Computed values

Fr₂NaSbBr₆ (Fm3̄m, #225) by r²SCAN+rVV10 shifted to the HSE06 gap → long-wavelength limit of the optical refractive index n∞ 1.99, high-frequency relative permittivity 3.98, index of refraction n for 589 nm light 2.09, Abbe coefficient 12, direct absorption onset at α = 1 μm⁻¹ 3.41 eV, calculated absorption edge offset above Eg 0.24 eV
intermetallic Ta₃Mo (Immm, #71) by r2SCAN meta-GGA → real permittivity ε′ at 633 nm -1.6, imaginary part of the relative permittivity at 633 nm 18